Calculated properties

At the optPBE-vdW level, TiNiPt2AlGa (#38) (remark: doubtful: it includes the strain energy of another functional's geometry) shows a configurational energy relative to the ordered Pmm2 structure containing 0% unlike pairs of 5.683 meV atom⁻¹.
According to rev-vdW-DF2, Nb2WReS8 (Amm2) (remark: doubtful: it includes the strain energy of another functional's geometry) has a configurational energy relative to the ordered Pmm2 structure containing 0% unlike pairs of -63.35 meV atom⁻¹.